DFT results

With PET-OMAD-S (machine-learned potential), we obtain for Zr12In2BiSb in Fm-3 a bulk modulus B0 of 96 GPa.
With DFT (PBEsol), we obtain for the scandium lead bismuth oxide ScPb2BiO6 in P21/c, no. 14 a unit cell dimension a of 5.801 Å, a b lattice parameter of 5.835 Å and a lattice parameter c of 10.06 Å.
Calculations on Lu substituting for La in LaCN2F in Cmcm (1 in 6) with HSE06 hybrid DFT yield a substitution energy of 0.76 eV.
With HISS, we obtain for a 2D sheet of YHBrI in P63mc, no. 186 (2 layers) (remark: doubtful) a VBM depth below vacuum of 6.88 eV.
With vdW-DF-cx, we obtain for a rubidium dopant on a barium site in barium lanthanum oxide BaLa2O4 in Fd-3m, no. 227 (1 in 4) (remark: doubtful: it includes the strain energy of another functional's geometry) a substitution energy of 4.38 eV.
Calculations on an iridium dopant on a cobalt site in SrCo2PAs in I4mm, no. 107 (1 in 10) with BEEF-vdW (remark: doubtful: it includes the strain energy of another functional's geometry) yield a substitution energy of -0.02 eV.
Calculations on the (001) surface of Mg5In6Ga in Immm (20.2 Å film) with N12 yield a calculated bandgap energy of 0.00 eV.
With SevenNet-0 (machine-learned potential), we obtain for the yttrium lanthanum oxide Y3LaO6 in R-3, no. 148 a cell volume per atom of 16.2 A^3/atom.
With HISS, we obtain for Y2Rh3Cu intermetallic in R-3m, no. 166 a density of states N(E) averaged over approximately EF ± 0.4 eV of 0.537 states/eV per atom.
Calculations on LaIr2Al3 intermetallic in Cmcm, no. 63 with r2SCAN meta-GGA yield a unit cell dimension a of 10.01 Å, a b lattice parameter of 7.903 Å, a lattice parameter c of 5.603 Å, a calculated density of 9.060 g cm⁻³, a mean NN distance of 2.603 Å and a minimum interatomic distance of 2.479 Å.
With HSE06 hybrid DFT, we obtain for a neutral missing molybdenum atom in Ta4MoCr intermetallic in P4/mmm, no. 123 (24-atom cell, from the pure elements) (remark: doubtful: it includes the strain energy of another functional's geometry) a formation energy of 2.75 eV.
With HSE06 hybrid DFT, we obtain for a magnesium dopant on a lithium site in LiH2AsOF6 in Imma, no. 74 (1 in 4) (remark: doubtful: two programs disagree under PBEsol) a substitution energy of -0.03 eV.